a learned potential (on structures that it relaxed and DFT didn't) predicts that Hf2GeSb3 in P-4m2 (ion: Hf, by: vacancy, directions: 1) has a Hf vacancy migration barrier along the lowest-energy path (machine-learning potential) of 3.40 eV.